[HSE06+D3] SeOF2 (space group P21/m, #11), at 3 GPa: lowest optical phonon frequency at Γ (imaginary shown as negative) = 74.56 cm⁻¹
[r2SCAN] Al2PSb (space group Pmc21), at 4 GPa: lowest optical phonon frequency at Γ (imaginary shown as negative) = 53.13 cm⁻¹, directionally averaged lattice thermal conductivity κ_L at 300 K = 33.18 W/m·K, Tr(κ_L)/3 at 300 K with zero isotopic mass variance = 33.69 W/m·K
[r2SCAN] SrPbF6 (space group R-3m, #166): lowest optical phonon frequency at Γ (imaginary shown as negative) = -80.12 cm⁻¹
[PBEsol] Al4CN2O (space group I-42m, #121): lowest optical phonon frequency at Γ (imaginary shown as negative) = 299.4 cm⁻¹, directionally averaged lattice thermal conductivity κ_L at 300 K = 86.52 W/m·K, κ_L perpendicular to c at 300 K = 87.35 W/m·K, c-axis lattice thermal conductivity at 300 K = 84.87 W/m·K, Tr(κ_L)/3 at 300 K with zero isotopic mass variance = 86.65 W/m·K